First-principles data

[PBEsol] Zr3Co6AlIn2 (Immm): energy of mixing ΔE_mix (reference states: ZrCo2Al and ZrCo2In, both in space group Fm-3m) = -0.164 meV atom⁻¹, Poisson's ratio ν_H in the Hill approximation = 0.294, longitudinal sound velocity v_l (polycrystalline) = 5.728 km s⁻¹, shear sound speed (polycrystalline) = 3.095 km s⁻¹, elastic-constant Debye temperature T_D = 423.1 K